Simulation summary

AuIn2 (Fm-3m), r2SCAN structure
functional: r2SCAN + Boltzmann transport with a constant mean free path
remark: not checked against measurements
transverse orbital magnetoresistance Δρ/ρ at Bλ = 100 T nm (averaged over three axes): 1.0 %
transverse orbital magnetoresistance Δρ/ρ at Bλ = 1000 T nm (averaged over three axes): 31 %
ordinary (orbital) longitudinal magnetoresistance averaged over three axes at a field–mean-free-path product of 100 T nm: 0.63 %
ordinary (orbital) longitudinal magnetoresistance averaged over three axes at a field–mean-free-path product of 1000 T nm: 17 %

Ge(100)-(2×1):H with one H on each dimer atom, etch step (*Ge)2(*GeH)GeH + H2O(g) → (*Ge)(*GeH)GeH(OH) + *GeH (H2O breaking the Ge-Ge back bond), 1.28 nm² cell
functional: transition-state theory on RPBE//r2SCAN+rVV10
remark: r2SCAN+rVV10 missed its lab check on barriers
base-10 logarithm of the forward rate per unoccupied site in s⁻¹, from the gas at 1 Torr, 25 °C: -26.4
base-10 logarithm of the forward rate per unoccupied site in s⁻¹, from the gas at 1 Torr, 250 °C: -14.0
base-10 logarithm of the forward rate per unoccupied site in s⁻¹, from the gas at 1 Torr, 600 °C: -7.3

EtOH adsorbed on amorphous Al2O3 with 7.2 OH per nm², coverage 0.90 per nm², intact
functional: r2SCAN+rVV10
remark: one small patch, and a learned potential made the glass; the surface is metastable, as it has a lower form
deformation energy of the substrate: 0.37 eV
distortion energy of the adsorbate, E_dist,ads: 0.04 eV
adsorbate-surface interaction energy relative to the deformed fragments: -1.57 eV
non-local dispersion part of the adsorption energy: -0.24 eV

NO adsorbate on dimerized Si0.5Ge0.5(100), 2×1 reconstruction, every dimer atom carrying exactly one H, coverage 0.82 per nm², intact
functional: r2SCAN+rVV10
remark: not checked against measurements; one random arrangement of the alloy; at best metastable, as a reacted form is lower in r2SCAN+rVV10
adsorption energy (negative if bound): -0.23 eV

reduced-density amorphous InGaZnO4 (ρ = 5.24 g cm⁻³), O atom (bonded to 1 In, 2 Ga and 1 Zn; 3.37 Å from the defect) at interstitial H (charge +1; as a hydroxyl; nearest metals Ga at 2.5 Å, Zn at 2.5 Å, Zn at 2.9 Å, In at 3.1 Å and In at 3.4 Å)
functional: DFT-r2SCAN
remark: such values missed their lab check; a learned potential made the glass
NQCC C_Q for ¹⁷O: -0.30 MHz
EFG asymmetry parameter η: 0.77

hexagonal close-packed Ru, N_{i} defect, in the lowest form on its migration path
functional: DFT-r2SCAN
remark: a rival form or path lies close; the same calculation in PBEsol missed its lab check
minimum principal component of the elastic dipole tensor (positive = expansive): 17.0 eV
intermediate principal elastic dipole component (sign convention: positive = expansive): 17.0 eV
largest eigenvalue of the defect force-dipole tensor (positive when the defect expands the lattice): 17.2 eV

the gas-phase dissociation SiH(OEt)⁻ → Si(OEt) + H⁻
functional: ωB97M-V//ωB97X-D3(BJ)
remark: not checked against measurements
dissociation energy D_0: 2.72 eV

molybdenite (MoS2) (P63/mmc, #194), Fe_{Mo} defect
functional: DFT-HSE06
distance between Fe and its nearest neighbor S in the 0 charge state: 2.41 Å
displacement of Fe from the lattice site in charge state 0: 0.01 Å
distance between Fe and its nearest neighbor S in the -1 charge state: 2.28 Å
displacement of Fe from the lattice site in charge state -1: 0.14 Å
distance between Fe and its nearest neighbor S in the -2 charge state: 2.38 Å
displacement of Fe from the lattice site in charge state -2: 0.01 Å

gaseous ZnEt2(NCMe), name: (acetonitrile)diethylzinc
functional: binary-encounter-Bethe (BEB) theory on Hartree-Fock orbitals with an ωB97M-V threshold
remark: not checked against measurements
k_ion (Maxwellian electrons, kBT = 2 eV): 7.3e-16 m³/s
k_ion (Maxwellian electrons, kBT = 3 eV): 4.9e-15 m³/s
k_ion (Maxwellian electrons, kBT = 5 eV): 2.9e-14 m³/s
k_ion (Maxwellian electrons, kBT = 10 eV): 1.4e-13 m³/s

gas-phase dissociative electron attachment e⁻ + AlMe3(AsH3) → AlMe2(AsH3) + CH3⁻
functional: B2GP-PLYP-D3(BJ)//ωB97X-D3(BJ)
remark: not checked against measurements
0 K thermochemical threshold energy: 3.56 eV

the gas-phase silylation InCl3 + SiH2Cl2 → In(SiHCl2)Cl2 + HCl
functional: CCSD(T)//ωB97X-D3(BJ)
remark: not checked against measurements; its basis overbinds saddles with such heavy atoms, so the barrier is probably too low
enthalpy of the singlet transition state relative to the separated reactants at 298 K: 154.6 kJ/mol

reaction Ru(chd)(CO)* → Ru(chd)* + CO* on Ru/Si-terminated CsCl-type RuSi(110), chd: 1,3-cyclohexadiene
functional: optB88-vdW//rev-vdW-DF2
remark: this method puts whole depositions too far uphill
reaction energy for separately adsorbed reactants and products: 0.14 eV

the Σ9 (5 5 11)/(1 1 13)[1-10] asymmetric tilt grain boundary in fcc Ir
functional: DFT-r2SCAN
distance from the centre of the largest interstitial void to the nearest atomic nucleus: 2.09 Å

Cl-terminated Si(100)-(2×1) (one Cl per dimer atom), Cl atom (bonded to Si of the surface) of reacted ClF3 (split into Cl (on Si) and 3 × F (on Si)), coverage 0.85 per nm²
functional: r2SCAN+rVV10
remark: other products may be lower
bond length between adsorbate Cl and surface Si: 2.09 Å
Δz above the uppermost heavy atom of the adsorbate-free surface: -1.5 Å

aqueous conversion of [CuF(H2O)5]⁺ (octahedral, doublet) to [CuF(H2O)3]⁺ (square planar, doublet), balanced by liquid water
functional: PBE0-D3(BJ)/SMD//B3LYP-D4 with no outer waters
remark: not checked against measurements
standard free energy change ΔG° at 25 °C: 7.0 kJ/mol

a-InGaZnO (In:Ga:Zn = 2:1:1), O atom (bonded to 3 In and 1 Zn; 3.38 Å from the defect) at interstitial H (charge -1; as a hydroxyl; nearest metals Zn at 2.5 Å, Ga at 2.8 Å, In at 2.8 Å, In at 3.0 Å and In at 3.0 Å)
functional: DFT-r2SCAN
remark: such values missed their lab check; a learned potential made the glass; it may ionize in a larger cell; metals trap two of the electrons, and in HSE06 such forms are almost never as stable as charge +1
NQCC C_Q for ¹⁷O: -2.44 MHz
EFG asymmetry parameter η: 0.31